Computed values

- Ti2Co3Ir3 in No. 47: r²SCAN average Bader volume of Ti 8.6 Å3, average Bader volume of Co 11.5 Å3, average Bader volume of Ir 17.9 Å3
- Li2Cd3Br8 in No. 12: r²SCAN+rVV10 average Bader volume of Li 4.0 Å3, average Bader volume of Cd 16.9 Å3, average Bader volume of Br 37.0 Å3
- C34H22N4O8 in No. 2: r²SCAN+rVV10 average Bader volume of C 9.4 Å3, average Bader volume of H 5.0 Å3, average Bader volume of O 16.9 Å3, average Bader volume of N 14.2 Å3
- HgZnCoF6 in No. 163: r²SCAN+U average Bader volume of Hg 18.4 Å3, average Bader volume of Zn 8.6 Å3, average Bader volume of Co 9.2 Å3, average Bader volume of F 13.8 Å3
- YIrP in No. 109: r²SCAN average Bader volume of Y 14.3 Å3, average Bader volume of Ir 23.2 Å3, average Bader volume of P 18.4 Å3
- BaMg4Pd2 in No. 136: r²SCAN average Bader volume of Ba 27.7 Å3, average Bader volume of Mg 9.5 Å3, average Bader volume of Pd 46.9 Å3
- LaNi4Zn in No. 187: r²SCAN average Bader volume of La 19.9 Å3, average Bader volume of Ni 13.7 Å3, average Bader volume of Zn 12.6 Å3
- NbSe2ICl in P-1: r²SCAN+rVV10 average Bader volume of Nb 13.3 Å3, average Bader volume of Se 26.8 Å3, average Bader volume of I 40.4 Å3, average Bader volume of Cl 26.5 Å3
- YNi2GeSi in I4mm: r²SCAN average Bader volume of Y 14.7 Å3, average Bader volume of Ni 14.0 Å3, average Bader volume of Ge 18.3 Å3, average Bader volume of Si 15.6 Å3
- Pt9Ag3B5 in No. 189: r²SCAN average Bader volume of Pt 16.4 Å3, average Bader volume of Ag 13.7 Å3, average Bader volume of B 6.7 Å3
- Sr3SeF3 in No. 148: r²SCAN average Bader volume of Sr 20.1 Å3, average Bader volume of Se 39.6 Å3, average Bader volume of F 17.1 Å3
- BaRuOF4 in No. 57: r²SCAN average Bader volume of Ba 23.1 Å3, average Bader volume of Ru 10.6 Å3, average Bader volume of O 12.1 Å3, average Bader volume of F 13.3 Å3
- Ag5Au7 in C2/m: r²SCAN average Bader volume of Ag 15.7 Å3, average Bader volume of Au 18.6 Å3
- RbTlSb in No. 12: r²SCAN+rVV10 average Bader volume of Rb 29.2 Å3, average Bader volume of Tl 37.4 Å3, average Bader volume of Sb 42.7 Å3
- Sc2Ni3Rh3 in Pmmm: r²SCAN average Bader volume of Sc 9.2 Å3, average Bader volume of Ni 13.1 Å3, average Bader volume of Rh 17.4 Å3
- YMgZr2N in P4/mmm: r²SCAN average Bader volume of Y 17.9 Å3, average Bader volume of Mg 9.5 Å3, average Bader volume of Zr 28.8 Å3, average Bader volume of N 14.2 Å3
- SrCrIrP2 in I-4m2: r²SCAN average Bader volume of Sr 18.6 Å3, average Bader volume of Cr 10.9 Å3, average Bader volume of Ir 20.8 Å3, average Bader volume of P 21.3 Å3
- Re3Fe2 in P4132: r²SCAN average Bader volume of Re 15.4 Å3, average Bader volume of Fe 10.0 Å3
- RhPtAl in No. 107: r²SCAN average Bader volume of Rh 18.0 Å3, average Bader volume of Pt 19.6 Å3, average Bader volume of Al 4.4 Å3
- Ca3In2Ga4 in No. 12: r²SCAN average Bader volume of Ca 15.1 Å3, average Bader volume of In 29.6 Å3, average Bader volume of Ga 27.4 Å3
- SrLa2Ir in No. 166: r²SCAN average Bader volume of Sr 52.1 Å3, average Bader volume of La 36.8 Å3, average Bader volume of Ir 35.8 Å3
- W4Mn3 in No. 191: r²SCAN average Bader volume of W 16.5 Å3, average Bader volume of Mn 11.3 Å3
- nickel manganite in No. 1: r²SCAN+U average Bader volume of Ni 9.4 Å3, average Bader volume of Mn 8.9 Å3, average Bader volume of O 11.9 Å3
- BaPd2In9 in No. 191: r²SCAN average Bader volume of Ba 32.3 Å3, average Bader volume of Pd 20.7 Å3, average Bader volume of In 26.0 Å3